Task: estimate the HSE result for K₃Cd₂Cl₇ (I4/mmm).
Answer: energy of formation -1.66 eV/atom

Task: estimate the HISS result for Zr3S2Se4 (P-3m1) (-1% biaxial strain in the (0001) plane).
Answer: calculated smallest direct gap 1.792 eV